Calculated properties

MgZrSe2 (magnesium zirconium selenide) (P63/mmc)
functional: r2SCAN meta-GGA
remark: doubtful
reciprocal of the direction-averaged inverse hole effective mass: 0.384 m0

BeAg2PbTe4 (Ama2)
functional: PET-MAD-S 1.6 (machine-learned potential)
Voigt–Reuss–Hill shear modulus: 10.23 GPa
Young's modulus (Voigt–Reuss–Hill average): 28.33 GPa
ν_VRH: 0.384
polycrystalline longitudinal sound velocity: 2.963 km/s
transverse acoustic velocity v_T in polycrystalline form: 1.285 km/s
Θ_D (elastic): 136.8 K

sanmartinite (ZnWO4), at 5 GPa
functional: GGA-PBEsol
m_e*: 1.39 m0

Na4Co7O16 (sodium cobalt oxide) (P21)
functional: r2SCAN meta-GGA
remark: doubtful: the gap is so narrow that the bands may be inverted
m_e*: 5.97 m0

ZnGaF5 (zinc gallium fluoride) (Immm), uniaxial strain ∥ [100]: -3%
functional: HSE06 hybrid DFT
calculated smallest direct gap: 6.753 eV
tension-positive uniaxial stress: -6.915 GPa

Cu2FeAlO4 (P-3m1), +3% biaxial strain in the (10-10) plane, other dimensions held
functional: GGA-PBEsol
calculated band gap: 0.00 eV

Y-Fe-In compound Y2Fe2In (Cmmm), +1.6% (010) biaxial strain, out-of-plane dimension fixed
functional: SevenNet-l3i5 (machine-learned potential)
energy relative to the unstrained structure: 4.957 meV/atom
mean in-plane normal stress in the tension-positive convention: 2.266 GPa

Al-Mn compound AlMn (P4/mmm)
functional: GGA-PBEsol
remark: not the ground state
E_f: -0.12 eV atom⁻¹
observed: AlMn (phase not stated): formation enthalpy = -43.4 kJ/mol

NiSbSn (R-3m), (0001) in-plane biaxial strain of -1%
functional: r2SCAN meta-GGA
lattice constant a: 4.477 Å
length of lattice vector c: 21.57 Å
ρ: 7.962 g/cc
mean nearest-neighbor separation: 2.692 Å
minimum first-shell distance around Sn: 2.680 Å
longest Sn bond length in the first coordination shell: 3.128 Å

Cu3As2O8 (P-1), uniaxial strain ∥ [100]: -2.25%
functional: PBEsol+DMFT
remark: not the ground state
largest paramagnetic-state d-shell local moment at long times: 0.893 Bohr magnetons
largest instantaneous d-shell magnetic moment: 0.955 Bohr magnetons

Mg-Sc-Al compound Mg2ScAl (I4/mmm)
functional: PET-OMat-S (machine-learned potential)
E_f: -0.16 eV atom⁻¹

Hg-Mo-Ir compound HgMoIr2 (P4/mmm)
functional: PET-MAD-S 1.6 (machine-learned potential)
elastic stiffness constant C44: 79.40 GPa
ν_VRH: 0.316
polycrystalline longitudinal sound velocity: 4.379 km/s
transverse acoustic velocity v_T in polycrystalline form: 2.269 km/s
Θ_D (elastic): 301.2 K

Ga2Al5P7 (gallium aluminum phosphide) (R3m), uniaxial strain ∥ [11-20]: +2%
functional: GGA-PBEsol
reciprocal of the direction-averaged inverse hole effective mass: 0.327 m0
energy relative to the unstrained structure: 3.077 meV/atom
tension-positive uniaxial stress: 2.441 GPa

Ru3NiAl4 (Cmmm), -0.8% uniaxial strain along [001]
functional: MACE-MPA-0 (machine-learned potential)
energy relative to the unstrained structure: 0.803 meV/atom
tension-positive uniaxial stress: -2.430 GPa

Ba4RhP (barium rhodium phosphide) (C2/m)
functional: HSE06 hybrid DFT
remark: doubtful: it includes the strain energy of another functional's geometry
E_f: -0.62 eV atom⁻¹

Hf2SnS2Se4 (P3m1), at 2 GPa
functional: r2SCAN+D3(BJ)
V/N: 23.1 Å³ per atom